DFT results

Within WC, MgCu2Se2 (R-3m) (remark: doubtful: the gap is so narrow that the bands may be crossed or inverted) is found to have a theoretical band gap of 0.06 eV.
Within PET-OMat-S (machine-learned potential), Co3Ag3Cu2 (R3m) is found to have an elastic constant C44 of 28.82 GPa and a Poisson's ratio (Hill average) of 0.356.
HfZrV2Se8 (C2/m) was studied in PET-OMat-S (machine-learned potential) (remark: doubtful: it includes the strain energy of another functional's geometry), where its formation energy equals -0.96 eV/atom.
LiInSe2 (10-10) (R-3m) (5.6 Å thick layer) was studied in HSE06, where its theoretical smallest direct gap equals 1.449 eV. Experimentally, bulk LiInSe2 (Pna21) has a band gap of 2.86 eV.
Within MACE-MPA-0 (machine-learned potential), Pb2SnSe3 (Cmmm) is found to have a volume of 29.4 Å³/atom.
Within HSE06, FeCo4 (100) (I4/m) (9.4 Å thick layer) is found to have a theoretical band gap of 0.00 eV.
Within r²SCAN, the (100) surface of TaNi5 (Cmmm) (3.6 Å film) is found to have a theoretical band gap of 0.00 eV.
Within r²SCAN, copper incorporated on the silicon sublattice in Ti5Si3 (P6_3/mcm) (x_Cu = 16.7%) is found to have a lattice constant a of 7.434 Å, a lattice constant c of 5.136 Å, a mean distance from the doped site to its 11 nearest neighbours of 2.717 Å and a change in volume per atom of -0.020 %.
The (11-20) surface of GaAl3P2As2 (P3m1) (5.9 Å film) was studied in PET-MAD-S 1.6 (machine-learned potential), where its surface energy equals 0.84 J/m2.
Within HSE06, BaSrTl2I6 (R3) is found to have a formation energy of -1.53 eV/atom.
Within WC, palladium incorporated on the tantalum sublattice in TaTe4 (C2/c) (substituted fraction x = 1/6) (remark: doubtful: it includes the strain energy of another functional's geometry) is found to have a substitution energy of 1.94 eV.
Within PBEsol+DMFT, TaFePt2 (100) (I4/mmm) (3.8 Å thick layer) is found to have a theoretical band gap of 0.00 eV.
Ag substituting for Y in ThSi2-type YSi2 (I41/amd) (10% Ag) was studied in LDA, where its density of states within about 0.4 eV of the Fermi level equals 0.438 states/eV per atom.
Cu substituting for Pt in SrPtAl6 (P4/mmm) (1 in 4) was studied in HSE06, where its substitution energy equals 2.72 eV.
NpPd2Ge2 (100) (I4/mmm) (6.2 Å thick layer) was studied in PBEsol, where its work function equals 4.05 eV.
Within EAM (force field), TaMo8 (110) (I4/mmm) (20.0 Å thick layer) is found to have a surface energy of 2.10 J/m2.
Within HISS, VNbO4 (001) (I4_1/a) (12.6 Å thick layer) is found to have a largest spin moment on one atom of 1.671 μB.
The (101) surface of Ca3Ga2O6 (I4/mmm) (11.1 Å film) was studied in LDA, where its electron affinity equals 3.67 eV.
Within HSE06, GaAlBAs3 (100) (Imm2) (3.8 Å thick layer) is found to have a theoretical band gap of 1.91 eV.
Within LDA, the neutral tellurium vacancy (site 2 of 4) in TiMo3Te8 (Cm) (supercell size: 24 atoms) is found to have a density of states within about 0.4 eV of the Fermi level of 0.595 states/eV per atom.
Within HSE06, LiSc2BiO6 (R3) is found to have a lattice constant a of 5.360 Å and a lattice constant c of 14.56 Å.
Within r²SCAN, NaAg3ZrSe4 (P-43m) is found to have a formation energy of -0.83 eV/atom.
Nitrogen incorporated on the oxygen sublattice (next to 1 W) in ordered BaW0.5Mo0.5O4 (I-4) (substituted fraction x = 1/16) was studied in PBEsol, where its net spin moment of the cell equals 1 μB and its largest spin moment on one atom equals 0.548 μB.
Within HSEsol, iron incorporated on the platinum sublattice in a sheet of PtS2 (x_Fe = 25%) (remark: doubtful: the cells may be in different spin or electronic states, so their differences needn't come from the stated change) is found to have a theoretical widest gap near the Fermi level of 0.216 eV and a theoretical gap between filled and empty levels of 0.000 eV.
Within HISS, HfMo2N3 (10-10) (P6_322) (13.0 Å thick layer) is found to have a density of states within about 0.2 eV of the Fermi level of 0.218 states/eV per atom.
ZrCu2Si2 (100) (I4/mmm) (7.4 Å thick layer) was studied in HSE06 (remark: doubtful: it includes the strain energy of another functional's geometry), where its surface energy equals 1.94 J/m2.
Within optB88-vdW, tantalum incorporated on the yttrium sublattice in YIr2Si2 (Cmme) (substituted fraction x = 1/6) (remark: doubtful: it includes the strain energy of another functional's geometry) is found to have a substitution energy of 3.11 eV.
Within HSE06, bromine incorporated on the sulfur sublattice in CuBSSe (Cc) (substituted fraction x = 1/10) is found to have a theoretical widest gap near the Fermi level of 1.126 eV, a theoretical gap between filled and empty levels of 0.950 eV, a net spin moment of the cell of 1 μB and a largest spin moment on one atom of 0.240 μB.
Nb3V4Sn2 (11-20) (P-3m1) (9.0 Å thick layer) was studied in LDA, where its density of states within about 0.2 eV of the Fermi level equals 1.216 states/eV per atom.
La2SeSTe4 (Amm2) was studied in MS0, where its density of states within about 0.2 eV of the Fermi level equals 0.159 states/eV per atom.
Within r²SCAN, Nb2SiC (P6_3/mmc) is found to have a volume of 13.9 Å³/atom.
Within PBEsol, a neutral interstitial nitrogen atom in MgPd3Au12 (P4/mmm) (supercell size: 32 atoms) is found to have a density of states within about 0.4 eV of the Fermi level of 0.330 states/eV per atom.